DFT results

Within scalar-relativistic r2SCAN, an isolated He⁰–Ar⁰ atom pair (minimum-energy electronic state among those found) is found to have an E(HOMO) at a distance of 2 Å of -10.09 eV, an E(HOMO) at a distance of 2.2 Å of -10.39 eV, an E(HOMO) at a distance of 2.4 Å of -10.54 eV, an E(HOMO) at a distance of 2.6 Å of -10.62 eV and an E(HOMO) at a distance of 2.8 Å of -10.66 eV.
an isolated Ar⁰–Cr⁰ atom pair (minimum-energy electronic state among those found) was studied in scalar-relativistic r2SCAN, where its E(HOMO) at a distance of 3 Å equals -3.69 eV.
an isolated Rb⁰–Pt⁰ atom pair (minimum-energy electronic state among those found) was studied in scalar-relativistic r2SCAN, where its E(HOMO) at a distance of 0.8 Å equals -2.37 eV, its E(HOMO) at a distance of 0.9 Å equals -2.62 eV, its E(HOMO) at a distance of 1 Å equals -2.83 eV, its E(HOMO) at a distance of 1.1 Å equals -3.00 eV, its E(HOMO) at a distance of 1.2 Å equals -3.12 eV and its E(HOMO) at a distance of 1.3 Å equals -3.20 eV.
an isolated pair of neutral V and Zr atoms (lowest electronic state found) was studied in scalar-relativistic r2SCAN, where its E(HOMO) at a distance of 0.25 Å equals -4.60 eV, its E(HOMO) at a distance of 0.3 Å equals -5.36 eV, its E(HOMO) at a distance of 0.35 Å equals -5.32 eV, its E(HOMO) at a distance of 0.4 Å equals -5.17 eV, its E(HOMO) at a distance of 0.45 Å equals -4.28 eV and its E(HOMO) at a distance of 0.5 Å equals -4.00 eV.
Within scalar-relativistic r2SCAN, an isolated He⁰–Sr⁰ atom pair (minimum-energy electronic state among those found) is found to have an E(HOMO) at a distance of 3.5 Å of -3.49 eV and an E(HOMO) at a distance of 3.75 Å of -3.52 eV.
an isolated pair of neutral Be and Ti atoms (lowest electronic state found) was studied in scalar-relativistic r2SCAN, where its E(HOMO) at a distance of 2.2 Å equals -3.87 eV.
an isolated N⁰–Te⁰ atom pair (minimum-energy electronic state among those found) was studied in scalar-relativistic r2SCAN, where its E(HOMO) at a distance of 0.15 Å equals -2.32 eV, its E(HOMO) at a distance of 0.2 Å equals -5.26 eV, its E(HOMO) at a distance of 0.25 Å equals -5.30 eV, its E(HOMO) at a distance of 0.3 Å equals -4.78 eV, its E(HOMO) at a distance of 0.35 Å equals -3.45 eV and its E(HOMO) at a distance of 0.4 Å equals -3.46 eV.
Within scalar-relativistic r2SCAN, an isolated C⁰–Ca⁰ atom pair (minimum-energy electronic state among those found) is found to have an E(HOMO) at a distance of 1.4 Å of -3.66 eV, an E(HOMO) at a distance of 1.5 Å of -3.38 eV, an E(HOMO) at a distance of 1.6 Å of -3.16 eV, an E(HOMO) at a distance of 1.8 Å of -2.73 eV and an E(HOMO) at a distance of 2 Å of -3.45 eV.
Within scalar-relativistic r2SCAN, an isolated Li⁰–F⁰ atom pair (minimum-energy electronic state among those found) is found to have an E(HOMO) at a distance of 0.25 Å of -3.76 eV, an E(HOMO) at a distance of 0.3 Å of -3.86 eV, an E(HOMO) at a distance of 0.35 Å of -3.97 eV, an E(HOMO) at a distance of 0.4 Å of -4.05 eV, an E(HOMO) at a distance of 0.45 Å of -4.10 eV and an E(HOMO) at a distance of 0.5 Å of -4.12 eV.
Within scalar-relativistic r2SCAN, an isolated Al⁰–Pb⁰ atom pair (minimum-energy electronic state among those found) is found to have an E(HOMO) at a distance of 2 Å of -4.49 eV, an E(HOMO) at a distance of 2.2 Å of -4.47 eV and an E(HOMO) at a distance of 2.4 Å of -4.63 eV.
Within scalar-relativistic r2SCAN, an isolated pair of neutral Mg and Cd atoms (lowest electronic state found) is found to have an E(HOMO) at a distance of 1.8 Å of -3.81 eV, an E(HOMO) at a distance of 2 Å of -3.87 eV, an E(HOMO) at a distance of 2.2 Å of -3.94 eV, an E(HOMO) at a distance of 2.4 Å of -4.03 eV, an E(HOMO) at a distance of 2.6 Å of -4.13 eV and an E(HOMO) at a distance of 2.8 Å of -4.24 eV.
Within scalar-relativistic r2SCAN, an isolated F⁰–Cl⁰ atom pair (minimum-energy electronic state among those found) is found to have an E(HOMO) at a distance of 0.35 Å of -2.60 eV, an E(HOMO) at a distance of 0.4 Å of -4.01 eV, an E(HOMO) at a distance of 0.45 Å of -4.13 eV, an E(HOMO) at a distance of 0.5 Å of -4.86 eV, an E(HOMO) at a distance of 0.6 Å of -5.36 eV and an E(HOMO) at a distance of 0.7 Å of -4.69 eV.
an isolated Mg⁰–Br⁰ atom pair (minimum-energy electronic state among those found) was studied in scalar-relativistic r2SCAN, where its E(HOMO) at a distance of 0.2 Å equals -4.63 eV, its E(HOMO) at a distance of 0.25 Å equals -3.90 eV, its E(HOMO) at a distance of 0.3 Å equals -3.77 eV, its E(HOMO) at a distance of 0.35 Å equals -3.32 eV, its E(HOMO) at a distance of 0.4 Å equals -2.71 eV and its E(HOMO) at a distance of 0.45 Å equals -2.31 eV.
Within scalar-relativistic r2SCAN, an isolated Ga⁰–Kr⁰ atom pair (minimum-energy electronic state among those found) is found to have an E(HOMO) at a distance of 1.2 Å of -2.37 eV, an E(HOMO) at a distance of 1.3 Å of -2.41 eV, an E(HOMO) at a distance of 1.4 Å of -2.45 eV, an E(HOMO) at a distance of 1.5 Å of -2.48 eV, an E(HOMO) at a distance of 1.6 Å of -2.51 eV and an E(HOMO) at a distance of 1.8 Å of -2.58 eV.
an isolated Br⁰–Sr⁰ atom pair (minimum-energy electronic state among those found) was studied in scalar-relativistic r2SCAN, where its E(HOMO) at a distance of 0.7 Å equals -3.39 eV, its E(HOMO) at a distance of 0.8 Å equals -2.79 eV, its E(HOMO) at a distance of 0.9 Å equals -2.22 eV, its E(HOMO) at a distance of 1 Å equals -3.07 eV, its E(HOMO) at a distance of 1.1 Å equals -3.18 eV and its E(HOMO) at a distance of 1.2 Å equals -2.50 eV.
Within scalar-relativistic r2SCAN, an isolated Kr⁰–Hg⁰ atom pair (minimum-energy electronic state among those found) is found to have an E(HOMO) at a distance of 0.35 Å of -4.03 eV, an E(HOMO) at a distance of 0.4 Å of -3.25 eV, an E(HOMO) at a distance of 0.45 Å of -2.75 eV, an E(HOMO) at a distance of 0.5 Å of -2.50 eV, an E(HOMO) at a distance of 0.6 Å of -2.67 eV and an E(HOMO) at a distance of 0.7 Å of -2.13 eV.
Within scalar-relativistic r2SCAN, an isolated O⁰–Lu⁰ atom pair (minimum-energy electronic state among those found) is found to have an E(HOMO) at a distance of 0.5 Å of -3.86 eV, an E(HOMO) at a distance of 0.6 Å of -2.92 eV, an E(HOMO) at a distance of 0.7 Å of -3.28 eV, an E(HOMO) at a distance of 0.8 Å of -2.37 eV, an E(HOMO) at a distance of 0.9 Å of -2.98 eV and an E(HOMO) at a distance of 1 Å of -3.21 eV.
an isolated pair of neutral Rb and Mo atoms (lowest electronic state found) was studied in scalar-relativistic r2SCAN, where its E(HOMO) at a distance of 2.4 Å equals -2.97 eV, its E(HOMO) at a distance of 2.6 Å equals -2.90 eV, its E(HOMO) at a distance of 2.8 Å equals -2.86 eV and its E(HOMO) at a distance of 3 Å equals -2.83 eV.
an isolated Li⁰–Ti⁰ atom pair (minimum-energy electronic state among those found) was studied in scalar-relativistic r2SCAN, where its E(HOMO) at a distance of 0.7 Å equals -4.71 eV, its E(HOMO) at a distance of 0.8 Å equals -4.33 eV, its E(HOMO) at a distance of 0.9 Å equals -4.12 eV, its E(HOMO) at a distance of 1 Å equals -4.02 eV, its E(HOMO) at a distance of 1.1 Å equals -3.65 eV and its E(HOMO) at a distance of 1.2 Å equals -3.80 eV.
an isolated Ru⁰–Xe⁰ atom pair (minimum-energy electronic state among those found) was studied in scalar-relativistic r2SCAN, where its E(HOMO) at a distance of 1.4 Å equals -5.45 eV, its E(HOMO) at a distance of 1.5 Å equals -4.81 eV, its E(HOMO) at a distance of 1.6 Å equals -4.32 eV, its E(HOMO) at a distance of 1.8 Å equals -4.30 eV, its E(HOMO) at a distance of 2 Å equals -4.10 eV and its E(HOMO) at a distance of 2.2 Å equals -3.81 eV.
Within scalar-relativistic r2SCAN, an isolated Co⁰–Ir⁰ atom pair (minimum-energy electronic state among those found) is found to have an E(HOMO) at a distance of 0.35 Å of -5.67 eV, an E(HOMO) at a distance of 0.4 Å of -5.13 eV, an E(HOMO) at a distance of 0.45 Å of -4.96 eV, an E(HOMO) at a distance of 0.5 Å of -4.65 eV, an E(HOMO) at a distance of 0.6 Å of -5.17 eV and an E(HOMO) at a distance of 0.7 Å of -4.92 eV.
Within scalar-relativistic r2SCAN, an isolated pair of neutral Pd and Pt atoms (lowest electronic state found) is found to have an E(HOMO) at a distance of 0.9 Å of -5.16 eV, an E(HOMO) at a distance of 1 Å of -5.23 eV, an E(HOMO) at a distance of 1.1 Å of -5.29 eV, an E(HOMO) at a distance of 1.2 Å of -4.75 eV, an E(HOMO) at a distance of 1.3 Å of -4.17 eV and an E(HOMO) at a distance of 1.4 Å of -3.60 eV.
Within scalar-relativistic r2SCAN, an isolated Kr⁰–Bi⁰ atom pair (minimum-energy electronic state among those found) is found to have an E(HOMO) at a distance of 0.35 Å of -4.47 eV, an E(HOMO) at a distance of 0.4 Å of -3.15 eV, an E(HOMO) at a distance of 0.45 Å of -2.58 eV, an E(HOMO) at a distance of 0.5 Å of -3.36 eV, an E(HOMO) at a distance of 0.6 Å of -3.07 eV and an E(HOMO) at a distance of 0.7 Å of -3.01 eV.
an isolated N⁰–Cl⁰ atom pair (minimum-energy electronic state among those found) was studied in scalar-relativistic r2SCAN, where its E(HOMO) at a distance of 1.4 Å equals -6.14 eV.
an isolated pair of neutral P and Pt atoms (lowest electronic state found) was studied in scalar-relativistic r2SCAN, where its E(HOMO) at a distance of 2 Å equals -5.20 eV.
an isolated Be⁰–Ga⁰ atom pair (minimum-energy electronic state among those found) was studied in scalar-relativistic r2SCAN, where its E(HOMO) at a distance of 0.35 Å equals -6.33 eV, its E(HOMO) at a distance of 0.4 Å equals -6.24 eV, its E(HOMO) at a distance of 0.45 Å equals -6.09 eV, its E(HOMO) at a distance of 0.5 Å equals -5.88 eV, its E(HOMO) at a distance of 0.6 Å equals -5.48 eV and its E(HOMO) at a distance of 0.7 Å equals -5.36 eV.
an isolated O⁰–Cl⁰ atom pair (minimum-energy electronic state among those found) was studied in scalar-relativistic r2SCAN, where its E(HOMO) at a distance of 1.4 Å equals -5.93 eV.
Within scalar-relativistic r2SCAN, an isolated Ar⁰–Rb⁰ atom pair (minimum-energy electronic state among those found) is found to have an E(HOMO) at a distance of 3 Å of -2.33 eV, an E(HOMO) at a distance of 3.25 Å of -2.35 eV and an E(HOMO) at a distance of 3.5 Å of -2.38 eV.
an isolated Al⁰–Bi⁰ atom pair (minimum-energy electronic state among those found) was studied in scalar-relativistic r2SCAN, where its E(HOMO) at a distance of 2 Å equals -5.29 eV, its E(HOMO) at a distance of 2.2 Å equals -5.05 eV and its E(HOMO) at a distance of 2.4 Å equals -4.76 eV.
Within scalar-relativistic r2SCAN, an isolated Na⁰–V⁰ atom pair (minimum-energy electronic state among those found) is found to have an E(HOMO) at a distance of 1 Å of -3.60 eV, an E(HOMO) at a distance of 1.1 Å of -3.42 eV, an E(HOMO) at a distance of 1.2 Å of -3.46 eV, an E(HOMO) at a distance of 1.3 Å of -3.34 eV, an E(HOMO) at a distance of 1.4 Å of -3.33 eV and an E(HOMO) at a distance of 1.5 Å of -3.36 eV.
Within scalar-relativistic r2SCAN, an isolated Mn⁰–Fe⁰ atom pair (minimum-energy electronic state among those found) is found to have an E(HOMO) at a distance of 1.8 Å of -3.39 eV, an E(HOMO) at a distance of 2 Å of -4.07 eV and an E(HOMO) at a distance of 2.2 Å of -4.21 eV.
an isolated Sb⁰–Xe⁰ atom pair (minimum-energy electronic state among those found) was studied in scalar-relativistic r2SCAN, where its E(HOMO) at a distance of 1.4 Å equals -3.40 eV, its E(HOMO) at a distance of 1.5 Å equals -3.46 eV, its E(HOMO) at a distance of 1.6 Å equals -3.50 eV, its E(HOMO) at a distance of 1.8 Å equals -3.59 eV, its E(HOMO) at a distance of 2 Å equals -3.67 eV and its E(HOMO) at a distance of 2.2 Å equals -3.74 eV.